intermetallic Ni2Cu3 (space group #12) | SevenNet-l3i5 (machine-learned potential) | atomic volume: 11 Å³/atom
TaTiSiGe (space group #8), (010) slab, 5.3 Å thin film | DFT (PBEsol) | electronic density of states near the Fermi level (within about 0.2 eV): 0.821 states/eV per atom